Computed values

Within LDA, MnVNP (Cc) (-1.6% (001) biaxial strain) is found to have an energy difference ΔE with respect to the unstrained lattice of 4.390 meV per atom and an average in-plane normal stress (+ tensile, − compressive) of -4.036 GPa.

barium strontium hafnium oxide (BaSrHf2O6) (P4/mmm) (-0.8% (001) biaxial strain) was studied in vdW-DF-cx, where its energy difference ΔE with respect to the unstrained lattice equals 2.339 meV per atom and its average in-plane normal stress (+ tensile, − compressive) equals -3.378 GPa.

the Ti-Al compound TiAl (P4/nmm) ([110] axis strained uniaxially by +3%) was studied in PET-MAD-S 1.6 (machine-learned potential) (remark: doubtful: it relaxed to a cell whose proportions differ from the given one's by over 8%), where its energy difference ΔE with respect to the unstrained lattice equals 3.574 meV per atom and its uniaxial tensile stress (negative in compression) equals 2.059 GPa.

Within MEAM (force field), the Fe-Co-Mn compound Fe3Co2Mn (P4/mmm) (-2% (001) biaxial strain) is found to have an energy difference ΔE with respect to the unstrained lattice of 4.520 meV per atom and an average in-plane normal stress (+ tensile, − compressive) of -2.828 GPa.

MgHfSi2O7 (C2) ((010) plane strained biaxially by +2.4%, remaining dimensions unchanged) was studied in r2SCAN+D3(BJ)-ATM, where its energy difference ΔE with respect to the unstrained lattice equals 14.54 meV per atom and its average in-plane normal stress (+ tensile, − compressive) equals 8.037 GPa.

Within PBEsol, C14 Laves phase TiFe2 (P63/mmc) (+2% biaxial strain in the (11-20) plane, other dimensions held) (remark: doubtful) is found to have an energy difference ΔE with respect to the unstrained lattice of 12.30 meV per atom.

cuprite (Cu2O) ([001] axis strained uniaxially by +1.5%) was studied in MACE-MPA-0+D3(BJ) (machine-learned potential), where its energy difference ΔE with respect to the unstrained lattice equals 0.271 meV per atom and its uniaxial tensile stress (negative in compression) equals 0.454 GPa.

Within PET-MAD-S 1.6 (machine-learned potential), LiAc4HgGe2 (R-3m) (+1% uniaxial strain along [0001]) is found to have an energy difference ΔE with respect to the unstrained lattice of 0.566 meV per atom and a uniaxial tensile stress (negative in compression) of 0.456 GPa.

titanium molybdenum silicide (TiMoSi4) (F222) ([001] axis strained uniaxially by +3%) was studied in PET-OMat-S (machine-learned potential), where its energy difference ΔE with respect to the unstrained lattice equals 13.06 meV per atom and its uniaxial tensile stress (negative in compression) equals 9.772 GPa.

Within EAM (force field), the Fe-Co-Pd compound Fe2CoPd (P4/mmm) (-2.4% (001) biaxial strain) is found to have an energy difference ΔE with respect to the unstrained lattice of 2.109 meV per atom and an average in-plane normal stress (+ tensile, − compressive) of -1.346 GPa.

TlSe-type TlInTe2 (I4/mcm) (-1% biaxial strain in the (110) plane) was studied in CHGNet 0.3.0 (machine-learned potential), where its energy difference ΔE with respect to the unstrained lattice equals 0.290 meV per atom and its average in-plane normal stress (+ tensile, − compressive) equals -0.124 GPa.

Within SevenNet-0 (machine-learned potential), HfZrCSe (R3m) ((0001) plane strained biaxially by +2.4%, remaining dimensions unchanged) is found to have an energy difference ΔE with respect to the unstrained lattice of 17.42 meV per atom and an average in-plane normal stress (+ tensile, − compressive) of 6.761 GPa.